Computed values

Formula; Space group; System; Theory; Remark; Result; experimental value
(101̄) Al₂Fe₃Si₃ surface; P1̄; non-spin-polarized; r²SCAN+rVV10; -; surface energy 2.29 J/m²; -
(101) AuNb surface; P4/nmm; -; DFT-r2SCAN; -; surface energy 1.81 J/m²; -
CaGe₄O₉; C2; -; HSE06 with spin-orbit coupling where it matters, over all directions; -; conduction-band effective mass 0.37 m_0; -
Hg2SnSe4; I-4; -; an optimally tuned hybrid (PBE-based, with a spin-orbit correction); -; min. direct gap minus Eg (optimally tuned hybrid DFT) 0.00 eV; -
CaTb₂Zn₃; P4/mmm; -; r²SCAN+rVV10; -; "Wulff shape elongation 1; flatness of the equilibrium crystal shape 1.034; surface area fraction of the dominant form on the equilibrium crystal shape 28 %; weighted surface energy γ̄ (Wulff shape) 1.21 J/m²; formation energy E_f of 5 nm NPs -0.128 eV per atom; Wadell sphericity of the Wulff polyhedron 0.96"; -
half-Heusler MnCoSb; F-43m; -; DFT-r2SCAN; -; "maximum local moment m_max 3.68 μB; saturation magnetization 0.73 T; magnitude of the spin polarization at the Fermi level 68 %; magnetic energy difference ΔE = E_other − EFM (lowest-energy other order) 9 meV per magnetic atom"; saturation moment per atom = 1.33 μB (C1b)
Cl₅GdNa₂; Pnma; -; DFT-r2SCAN; -; compression modulus 25 GPa; -
Co8Ni23In; P4/mmm; -; DFT-r2SCAN; the magnetic order is undecided; "maximum local moment m_max 2.10 μB; saturation magnetization 1.06 T; magnitude of the spin polarization at the Fermi level 78 %; magnetic energy difference ΔE = E_other − EFM (lowest-energy other order) 64 meV per magnetic atom"; -
Lu4Pb2C; I4/mmm; -; DFT-r2SCAN; -; compression modulus 75 GPa; -
CuGa2AsS2; I-4m2; -; DFT-r2SCAN; -; average volume per atom 20.0 Å³/atom; -
La₂Se₅Sn; Pbam; -; r²SCAN+rVV10; -; "ρ_calc 6.44 g cm⁻³; energy relative to competing phases -14 meV atom⁻¹; cohesion energy 4.85 eV per atom; DOS at the Fermi level 0.05 per eV per atom"; La2Se5Sn (tetragonal): density = 6.23 g/cm³
fcc Ca; Fm3̄m; -; DFT-r2SCAN; -; total magnetic moment per atom 0.00 μB/atom; -
BNiTa; P6̄2m; -; DFT-r2SCAN; -; "weighted surface energy γ̄ (Wulff shape) 3.114 J/m²; surface area fraction of the dominant form on the equilibrium crystal shape 50 %; flatness of the equilibrium crystal shape 1; Wulff shape elongation 1.01; Wadell sphericity of the Wulff polyhedron 0.96; formation energy E_f of 5 nm NPs -0.334 eV per atom"; -
LaBiTe; P4/nmm; (001) surface; RPBE; -; "RPBE-calculated hydrogen adsorption energy ΔE_H* 0.60 eV; ΔE_OH* (RPBE) 0.05 eV; ΔE(*H) − ΔE(*OH) (GGA-RPBE) 0.56 eV"; -
N₆Zr₅; C2/m; -; r²SCAN+rVV10; -; average volume per atom 12.8 Å³/atom; -
S₃Sb₄Te₃; Pmc2₁; -; r²SCAN+rVV10; -; "acceptor ionisation energy in the hydrogen-like model 2.6 meV; effective acceptor Bohr radius aA 32.0 Å; ionisation energy of a hydrogen-like donor 0.6 meV; effective Bohr radius of a hydrogenic donor 149.8 Å; static permittivity εs in the screened Coulomb potential of a point charge 83.0"; -